Calculated properties

InGaZnO4 in a low-density amorphous state at 5.24 g/cm³, In atom (bonded to 5 O; 2.75 Å from the defect) at an O vacancy holding two H (charge 0; as two H on metals; the missing O was bonded to 2 In and 2 Zn; nearest metals In at 1.9 Å, In at 2.2 Å, Zn at 2.3 Å, Zn at 2.3 Å and Ga at 3.4 Å) by r²SCAN (remark: not checked against measurements; a learned potential made the glass; with the core hole its sign may differ) -> initial-state In 1s core-level binding energy shift relative to the In average in the defect-free film -0.03 eV, change in the atom's initial-state In 1s binding energy on introducing the defect 0.04 eV
amorphous InGaO_x (In/Ga = 3/1), In atom (neighbours O at 2.11, 2.14, 2.14, 2.23 and 2.25 Å; nearest metal In at 2.96 Å; 3.76 Å from the defect) at an O vacancy (charge +2; the missing O was bonded to 4 In and 1 Ga; nearest metals Ga at 2.2 Å, In at 2.2 Å, In at 2.4 Å, In at 2.5 Å and In at 2.6 Å) by r²SCAN (remark: not checked against measurements; a learned potential made the glass; includes a lasting rearrangement of the glass; without the cell's charged background, about 0.2 eV higher per unit of positive charge; with the core hole its sign may differ) -> initial-state In 1s core-level binding energy shift relative to the In average in the defect-free film 0.57 eV, change in the atom's initial-state In 1s binding energy on introducing the defect 0.60 eV
amorphous In-Ga-Zn-O (In:Ga:Zn = 10:1:1), In atom (bonded to 4 O; 2.49 Å from the defect) at an O vacancy holding two H (charge 0; as two H on metals; the missing O was bonded to 3 In; nearest metals In at 1.7 Å, In at 2.3 Å, In at 2.3 Å, In at 3.1 Å and In at 3.6 Å) by r²SCAN (remark: not checked against measurements; a learned potential made the glass; with the core hole its sign may differ) -> initial-state In 1s core-level binding energy shift relative to the In average in the defect-free film -0.10 eV, change in the atom's initial-state In 1s binding energy on introducing the defect -0.01 eV
amorphous In2O3, In atom (bonded to 5 O; to 6 O without the defect; 2.52 Å from the defect) at interstitial H (charge +1; as a hydroxyl; nearest metals In at 2.5 Å, In at 2.6 Å, In at 2.7 Å, In at 2.7 Å and In at 2.7 Å) by r²SCAN (remark: not checked against measurements; a learned potential made the glass; without the cell's charged background, about 0.2 eV higher per unit of positive charge; with the core hole its sign may differ) -> initial-state In 1s core-level binding energy shift relative to the In average in the defect-free film 0.30 eV, change in the atom's initial-state In 1s binding energy on introducing the defect 0.09 eV